Computed values

## B5 Ni1 V3 (Cmcm)
DFT-r2SCAN results
phonon-limited resistivity at 300 K: 26.6 μΩ cm